DFT results

Q: What does RPBE give for the (001) surface of NiPb (P4/nmm)?
A: The DFT-RPBE adsorption energy E$_{ads}$ of H is -0.09 eV.

Task: estimate the RPBE result for a (101) slab of MnP-type ruthenium monophosphide.
Answer: DFT-RPBE adsorption energy E$_{ads}$ of H -0.28 eV